Y2BiTh2O6 (I4/mmm) by DFT-r2SCAN -> energy above the lowest-energy combination of other phases 14 meV per atom, DOS at E_F 0.06 per eV per atom
magnesium palladium gold hydride Mg3Pd2AuH3 (Pmmm, orthorhombic) by DFT-r2SCAN -> energy above the lowest-energy combination of other phases 38 meV per atom, DOS at E_F 0.19 per eV per atom
intermetallic Sr6In4Pb (P4/mmm, tetragonal) by DFT-r2SCAN -> energy above the lowest-energy combination of other phases 52 meV per atom, DOS at E_F 0.52 per eV per atom
thallium indium selenide TlInSe2 (P2/m, monoclinic) by r2SCAN+rVV10 -> energy above the lowest-energy combination of other phases 40 meV per atom
PbFCl-type ZrOS by r2SCAN+rVV10 -> energy above the lowest-energy combination of other phases 8 meV per atom
MgSr3Ge2O8 (C2/c, monoclinic) by DFT-r2SCAN -> energy above the lowest-energy combination of other phases 1 meV per atom
intermetallic Zr2Cu (I4/mcm, tetragonal) by DFT-r2SCAN -> energy above the lowest-energy combination of other phases 18 meV per atom, DOS at E_F 1.30 per eV per atom
LiGe2N3 (Cmc21) by DFT-r2SCAN -> energy above the lowest-energy combination of other phases -133 meV per atom
Li2GeSiO5 (Cm, monoclinic) by r2SCAN+rVV10 -> energy above the lowest-energy combination of other phases 132 meV per atom
PbGaI5 (I-4) by r2SCAN+rVV10 -> energy above the lowest-energy combination of other phases 39 meV per atom
iridium zinc germanide Ir4Zn3Ge (Im-3m, cubic) by DFT-r2SCAN -> energy above the lowest-energy combination of other phases 9 meV per atom, DOS at E_F 0.24 per eV per atom
calcium tantalum hydride CaTa2H6 (I4/mmm, tetragonal) by DFT-r2SCAN -> energy above the lowest-energy combination of other phases 22 meV per atom, DOS at E_F 0.18 per eV per atom